Calculated properties

At the PBEsol on HSE06 geometries level, vanadium on the aluminum site in wurtzite AlN (P6_3mc, no. 186) (charge -1, spin 3/2, about C1 symmetry, nucleus: Al with 4 N at 1.83 to 1.91 Å, 3.11 Å from the atom with the most spin) (remark: the isotropic part lacks core polarization) shows an isotropic ²⁷Al hyperfine coupling a of 8.86 MHz and an axial ²⁷Al hyperfine coupling b (A∥ = a + 2b) of -0.58 MHz.